PBE+D3 gives SbB2As3 in No. 187 (remark: doubtful: it includes the strain energy of another functional's geometry) a formation energy of 0.40 eV/atom.
DFT (PBEsol) predicts that an ultrathin sheet of GaSb3SeTe5 (remark: without LO-TO splitting) has a highest zone-center phonon frequency of 189 cm-1.